SiCl₂I + H⁻ channel of DEA to gaseous SiHCl₂I by B2GP-PLYP-D3(BJ)//ωB97X-D3(BJ) (remark: not checked against measurements) => 0 K thermochemical threshold energy 3.15 eV
bare, unpassivated (110) NiAl, reacted TiI4 (split into I3Ti (on Ni) and I (on Al and Ni)), areal coverage of 1.08 per square nanometer by r2SCAN on r2SCAN+rVV10 geometries (remark: other products may be lower) => WF after adsorption 4.49 eV
TiHF₃···AlH₂F product complex formed by gas-phase ligand exchange between TiF₄ and AlH₃, in the singlet electronic state by ωB97M-V//ωB97X-D3(BJ) (remark: not checked against measurements) => H_rel (298 K, separated reactants as zero) -112.1 kJ mol⁻¹
CHNH₂* dissociation to CNH₂* + H* over the Ru/Si-terminated CsCl-type RuSi(110) slab by harmonic transition-state theory on r2SCAN+rVV10//rev-vdW-DF2 (remark: the same calculation in rev-vdW-DF2 missed its lab check on barriers) => log₁₀ of the forward rate constant k_f (s⁻¹) at 200 °C 9.0, log₁₀ of the forward rate constant k_f (s⁻¹) at 300 °C 9.5, log₁₀ of the forward rate constant k_f (s⁻¹) at 400 °C 9.8, lg(k_rev/s⁻¹) at 300 °C, site-normalised, unit coverages 9.2
reaction LuCl₂(g) → LuCl(g) + Cl(g) by B2GP-PLYP-D3(BJ)//ωB97X-D3(BJ) (remark: not checked against measurements) => bond dissociation energy at 0 K 4.37 eV
CClBr + Cl⁺ + 2e⁻ channel in the electron ionization of gas-phase CCl₂Br by PBE0-D3(BJ)//ωB97X-D3(BJ) (remark: not checked against measurements) => 0 K thermochemical threshold energy 16.11 eV
amorphous indium gallium zinc oxide with an atomic ratio of In:Ga:Zn = 1:4:1, O atom (bonded to 3 Ga at 1.86 to 1.92 Å), no defects, quench #2 by LAK on r2SCAN geometries (remark: such values missed their lab check; a learned potential made the glass) => C_Q(¹⁷O) 5.30 MHz
perovskite (SrTiO₃)_8 containing 1 Ti-site Mg and 2 Sr-site La, minimum-energy configuration among those sampled, fully optimized, P1 symmetry, a ≤ b ≤ c in pseudocubic notation by PBEsol (remark: the same calculation in PBEsol on the r2SCAN+rVV10 structure missed its lab check) => high-frequency dielectric constant along a 5.78, bb component of the electronic dielectric tensor 5.84, clamped-ion dielectric constant in the c direction 5.79
the gas-phase ion-pair formation e⁻ + AlMe2(OCH2CF3) → AlMe2⁺ + OCH2CF3⁻ + e⁻ by ωB97M-V//ωB97X-D3(BJ) (remark: not checked against measurements) => 0 K thermochemical threshold energy 8.80 eV
*AlCl₂ → *AlCl + *Cl over Mo(110) by harmonic transition-state theory on RPBE//rev-vdW-DF2 => log₁₀ of the forward rate constant k_f (s⁻¹) at 200 °C 11.9, log₁₀ of the forward rate constant k_f (s⁻¹) at 300 °C 12.0, log₁₀ of the forward rate constant k_f (s⁻¹) at 400 °C 12.1, lg(k_rev/s⁻¹) at 300 °C, site-normalised, unit coverages 4.7
amorphous InGaZnO4 of low density (5.53 g/cm³), Zn atom (bonded to 5 O and 1 H; to 5 O without the defect; 2.04 Å from the defect) at interstitial H (charge -1; as H on metal; nearest metals Zn at 1.6 Å, Zn at 2.0 Å, Zn at 2.6 Å, Ga at 3.1 Å and Ga at 3.2 Å) by r²SCAN (remark: not checked against measurements; a learned potential made the glass; usually not the lowest form at this charge; without the cell's charged background, about 0.2 eV higher per unit of positive charge; with the core hole its sign may differ) => initial-state ΔBE(Zn 1s) vs. the Zn mean in the defect-free film -0.78 eV, initial-state ΔBE(Zn 1s) vs. the same atom without the defect -0.23 eV
OH-terminated amorphous SiO₂ (4.1 OH nm⁻²), HfCl4 adsorbed on a full inhibitor layer of CF3COOH (bound by CF3COOH + OH* → C2O2F3* + H2O; 3.4 per nm²), cell footprint 1.45 nm² by r2SCAN+rVV10 (remark: one patch of a glass that a learned potential made; the slab has a lower form) => shortest distance from the molecule's Hf to an inhibitor's O 2.31 Å, elevation of the precursor's Hf above the highest non-hydrogen atom of the undisturbed layer -0.3 Å, net Bader charge on the adsorbed molecule 0.01 e
tetragonal rutile SnO₂, substitutional nitrogen on the oxygen site (N_O), 1 × 10²⁰ cm⁻³ neutral defects, each with 1 unpaired spin by PBEsol (partly with r2SCAN force constants) + T-matrix and Boltzmann transport (remark: the same calculation in r2SCAN missed its lab check; leaves out scattering by the defect's spin or reorientation) => mode-averaged phonon-defect scattering rate at ν = 1.5 THz 0.24 ns⁻¹, mode-averaged phonon-defect scattering rate at ν = 2 THz 1.1 ns⁻¹, mode-averaged phonon-defect scattering rate at ν = 3 THz 8.0 ns⁻¹, mode-averaged phonon-defect scattering rate at ν = 4 THz 7.1 ns⁻¹, mode-averaged phonon-defect scattering rate at ν = 6 THz 11 ns⁻¹, mode-averaged phonon-defect scattering rate at ν = 8 THz 29 ns⁻¹
the reaction 3 Al3Ti(s) + Ti(N(CH3)2)2Cl2(g) → 2 AlN(s) + 4 TiC(s) + 19/3 Al(s) + 1/3 [AlCl3]2(g) + 6 H2(g) by rev-vdW-DF2 (remark: this method missed its lab check, putting depositions too far uphill) => electronic energy change of the reaction, ΔE -5.68 eV, reaction free energy ΔG(T = 200 °C, p_i = 1 bar for each gas) -9.65 eV, reaction free energy ΔG(T = 300 °C, p_i = 1 bar for each gas) -10.19 eV, reaction free energy ΔG(T = 400 °C, p_i = 1 bar for each gas) -10.75 eV
monoclinic HfO2 [P21/c], Co on Hf's site, charge 0, spin 5/2, about C1 symmetry, nucleus: Co with 6 O at 1.85 to 2.14 Å, part of the defect and with the most spin by r2SCAN on HSE06 geometries (remark: transition-metal guests' couplings missed their lab check; a lower, rearranged state exists; the orbital term is left out, and may be large; in a test radical the isotropic part was over 25% off the all-electron value) => isotropic HFC a_iso for cobalt-59 -116 MHz, anisotropic ⁵⁹Co hyperfine parameter b (A∥ = a + 2b) 27.8 MHz
180° domain wall parallel to (10-10) in GaN (wurtzite, P6_3mc), zigzag IDB* between domains of opposite polarity by r2SCAN+rVV10 => Ga mean bond length (domain interior) 1.944 Å, Ga mean bond length (domain wall) 1.938 Å, mean Ga bond length at the transition state for domain-wall motion 1.929 Å
gaseous Ge(SMe)4⁻, doublet, anion of: tetrakis(methanethiolato)germane by ωB97X-D3(BJ) => ZPE 4.260 eV
CH₃C(C)CH₂* decomposition to CH₂C(C)CH₂* + H* over Mo/N-terminated β-Mo₂N(001) by RPBE//rev-vdW-DF2 => activation barrier relative to the adsorbed reactant 0.47 eV
gas-phase reaction Sc(iBu)Cl2 → ScCl2 + iBu by PBE0-D3(BJ) (remark: not checked against measurements) => bond-breaking enthalpy at 298 K 280.1 kJ mol⁻¹, ΔS of reaction at T = 298 K and p = 1 bar 185 J/(mol K)
4H-SiC, substitutional fluorine on the carbon site (F_C), polytype 4H, defect charge -1, C position with 4-fold Si coordination at 1.88-1.90 Å by r²SCAN => QTAIM charge of a single C atom 3.0 Å away from the defect centre -2.66 e, QTAIM charge of a single C atom 3.1 Å away from the defect centre -2.66 e, QTAIM charge of a single C atom 3.2 Å away from the defect centre -2.81 e, QTAIM charge of a single C atom 3.3 Å away from the defect centre -2.82 e, QTAIM charge of a single Si atom 3.3 Å away from the defect centre 2.73 e, QTAIM charge of a single Si atom 4.3 Å away from the defect centre 2.70 e
one Rh atom on suspended single-layer 1H-MoTe₂ with one O substituting for Te on the upper side by r2SCAN+rVV10 (remark: not checked against measurements) => energy barrier for passing through the monolayer from its lowest-energy site 1.20 eV
gaseous CoCp(NH3)⁺, quartet, cation of: ammine(cyclopentadienyl)cobalt by ωB97X-D3(BJ) => net Hirshfeld charge on the Co atom 0.45 e, Hirshfeld (stockholder) charge of coordinated cyclopentadienyl 0.18 e, sum of Hirshfeld atomic charges over the NH3 ligand 0.37 e, Hirshfeld N_α − N_β for the Co atom 2.58, Hirshfeld α − β electron population of the cyclopentadienyl ligand 0.38, Hirshfeld spin population on the NH3 ligand 0.04
the gas-phase dissociation BO → B + O by r2SCAN-D4//ωB97X-D3(BJ) (remark: not checked against measurements) => bond dissociation energy at 0 K 8.58 eV
amorphous In-Ga-Zn oxide (In:Ga:Zn = 5:1:3), In atom (bonded to 5 O; to 6 O without the defect; 2.34 Å from the defect) at an O vacancy (charge 0; the missing O was bonded to 4 In; nearest metals In at 1.8 Å, In at 2.2 Å, In at 2.3 Å, In at 2.5 Å and In at 3.7 Å) by LAK on r2SCAN geometries (remark: such values missed their lab check, which had only other elements; a learned potential made the glass) => ¹¹⁵In NQCC (C_Q) 283 MHz
H_i near the interfaces of the HfO₂/SiO₂/Si(110) stack, 1.7 Å into the amorphous SiO2 from interface 4, the lower (110) face of Si against SiO2, bonded to 1 O at charge +1, bonded to 2 Hf at charge -1 by HSE06 (remark: one site in one model; the H stays a proton, with its electrons on the stack's own atoms; a charge may be bound only by the small cell) => net spin moment of the cell at charge 0 1 μB, shortest bond length of the H atom, to O, charge state 0 0.970 Å, q_IAO(H), charge state 0 0.40 e, Hirshfeld spin on the main spin-bearing atom, Si, q = 0 0.40 μB
(2×1) Si(100) with one hydrogen atom chemisorbed on each atom of the surface dimers, etch step (*Si)2(*SiH)CF + HF(g) → (*Si)(*SiH)CHF + *SiF (HF breaking the C-Si back bond; C in place of the reacting Si atom), computational cell spanning 1.18 nm² in the surface plane by RPBE//r2SCAN+rVV10 (remark: not checked against measurements) => energy of adsorption before reaction (negative = favourable) -0.05 eV, relative energy of the product (separated reactants = 0) -0.37 eV
β-Ga₂O₃ [C2/m, No. 12], substitutional nitrogen on the oxygen site (N_O), lowest-energy configuration for each charge state by HSE06 (remark: not checked against measurements) => change in defect formation energy at -1.5% volumetric strain under hydrostatic deformation, charge state -1, Fermi level at the VBM 66 meV, change in defect formation energy at +1.5% volumetric strain under hydrostatic deformation, charge state -1, Fermi level at the VBM -64 meV, formation energy at -2% (001) biaxial strain relative to the unstrained crystal, charge state -1, Fermi level at the valence band maximum 142 meV, formation energy at +2% (001) biaxial strain relative to the unstrained crystal, charge state -1, Fermi level at the valence band maximum -233 meV, formation energy relative to the unstrained crystal at -1% strain under [100] uniaxial stress, charge -1, Fermi energy at the valence band edge 30 meV, formation energy relative to the unstrained crystal at +1% strain under [100] uniaxial stress, charge -1, Fermi energy at the valence band edge -32 meV
the gas-phase dissociative ionization e⁻ + GaMe(SiMe3) → Ga(SiMe3) + CH3⁺ + 2 e⁻ by PBE0-D3(BJ)//ωB97X-D3(BJ) (remark: not checked against measurements) => 0 K thermochemical threshold energy 11.85 eV
TiO₂ with a rutile-type crystal structure, (111) epilayer with -0.5% biaxial strain, sp. gr. C2/m by r2SCAN+rVV10 (remark: not checked against measurements) => strain energy with respect to the stress-free structure 2.1 meV per formula unit, average in-plane stress (tensile positive) -2.3 GPa
clean Ru(0001) surface, tricarbonyl(trimethylenemethane)ruthenium adsorbed on a full inhibitor layer of benzotriazole (bound by benzotriazole → C6H5N3*; 1.9 per nm²), less one molecule per cell,, supercell area 1.57 nm², p_gas = 10 Pa by transition-state theory on rev-vdW-DF2//r2SCAN+rVV10 (remark: not checked against measurements; with estimated vibrations) => log10(θ) at adsorption-desorption equilibrium for the intact molecule, 250 °C, reactions ignored 0.0
SiH₂Cl₂/TiSi(210) adsorption system (Si-terminated surface, crystal axes chosen so that b < c < a) by optB88-vdW//rev-vdW-DF2 (remark: the same calculation in rev-vdW-DF2 missed its lab check) => E_ad (negative = bound) -1.44 eV, formation energy (gas-phase references: HCl, SiH₄, H₂) -3.09 eV
isolated Be⁰–Sn⁰ atom pair, lowest-energy state found, zero impact parameter, as a function of c.m. collision energy by scalar-relativistic r2SCAN (remark: not checked against measurements) => distance of closest approach at 1000 eV 0.3686 Å, distance of closest approach at 3000 eV 0.2299 Å